Calculated properties

## Al2Se5 (I4/m), +1% biaxial strain in the (001) plane
r²SCAN+D3(BJ)-ATM results
energy difference ΔE with respect to the unstrained lattice: 0.718 meV per atom
mean in-plane stress σ∥ (positive = tensile): 0.454 GPa

## L12 TiAl3 (Pm-3m), +3% shear strain between [110] and [001]
PET-MAD-S 1.6 (machine-learned potential) results
energy difference ΔE with respect to the unstrained lattice: 3.294 meV per atom
tangential stress: 2.248 GPa

## In5Al2P4As3 (R3m), (0001)-plane biaxial strain: +2.4%, cell clamped out of plane
DFT-PBEsol results
energy difference ΔE with respect to the unstrained lattice: 13.60 meV per atom
mean in-plane stress σ∥ (positive = tensile): 3.439 GPa

## barium silicide (BaSi2) (P4_332), (111)-plane biaxial strain: +2%, cell clamped out of plane
MACE-MPA-0 (machine-learned potential) results
energy difference ΔE with respect to the unstrained lattice: 8.160 meV per atom
mean in-plane stress σ∥ (positive = tensile): 2.423 GPa

## Ga2TeSe (R-3m), under +1.5% shear between [11-20] and [1-100]
PET-OMAD-S (machine-learned potential) results
energy difference ΔE with respect to the unstrained lattice: 0.355 meV per atom
tangential stress: 0.335 GPa

## InAl2B2As5 (R3m), under +2.25% shear between [11-20] and [0001]
DFT-r2SCAN results
energy difference ΔE with respect to the unstrained lattice: 1.346 meV per atom
tangential stress: 0.948 GPa

## KInCl3 (R3), (0001)-plane biaxial strain: +1%
DFT-PBEsol results
energy difference ΔE with respect to the unstrained lattice: 0.449 meV per atom
mean in-plane stress σ∥ (positive = tensile): 0.233 GPa

## CdZn3SeTe3 (Amm2), +1% biaxial strain in the (010) plane, other dimensions held
DFT-r2SCAN results
energy difference ΔE with respect to the unstrained lattice: 2.059 meV per atom
mean in-plane stress σ∥ (positive = tensile): 1.129 GPa

## Hf5ZrO6 (P-6), under +3% shear between [1-100] and [0001]
HISS results
energy difference ΔE with respect to the unstrained lattice: 5.518 meV per atom
tangential stress: 4.748 GPa

## GaAlSeS (P3m1), (0001)-plane biaxial strain: -1%
r²SCAN+rVV10 results
energy difference ΔE with respect to the unstrained lattice: 2.063 meV per atom
mean in-plane stress σ∥ (positive = tensile): -1.402 GPa

## ScGaZnO4 (R3m), (0001)-plane biaxial strain: -0.75%
MS-PBEl results
energy difference ΔE with respect to the unstrained lattice: 0.699 meV per atom
mean in-plane stress σ∥ (positive = tensile): -1.911 GPa

## Na2Pb2S3 (C2/m), +1.5% uniaxial strain parallel to [001]
DFT-r2SCAN results
energy difference ΔE with respect to the unstrained lattice: 0.585 meV per atom
tension-positive uniaxial stress: 0.440 GPa